DFT results

r2SCAN predicts that orthorhombic FeCoSi [Pnma] has an enthalpy of formation of -0.3 eV/atom.
r2SCAN predicts that hexagonal KNi3Ge2 [P63/mmc] has an enthalpy of formation of -0.2 eV/atom.
Experiment gives Ni31Si12 (P321) a formation enthalpy of -1850 kJ/mol. PBEsol gives γ-Ni31Si12 an enthalpy of formation of -0.6 eV/atom.
r2SCAN predicts that orthorhombic Ti3CP [Cmcm] has an enthalpy of formation of -1.2 eV/atom.
r2SCAN predicts that ScTaO4 [C2/c] has an enthalpy of formation of -3.4 eV/atom.
HSE06 predicts that tetragonal Sc2MoO6 [P42/mnm] has an enthalpy of formation of -2.9 eV/atom.
r2SCAN gives monoclinic Sc6Fe8Ga2B32O [Cm] (without spin polarization) an enthalpy of formation of -0.4 eV/atom.
r2SCAN predicts that HfCuGe2 [P4/nmm] has an enthalpy of formation of -0.4 eV/atom.
r2SCAN predicts that cubic Co16CuSi15 [Fm-3m] has an enthalpy of formation of -0.3 eV/atom.
r2SCAN predicts that HfCo3 [Pm-3m] has an enthalpy of formation of -0.1 eV/atom.
r2SCAN gives orthorhombic CaAg3Ga2 [Cmmm] an enthalpy of formation of -0.3 eV/atom.
r2SCAN gives cubic Ga7AlAs8 [F-43m] an enthalpy of formation of -0.5 eV/atom.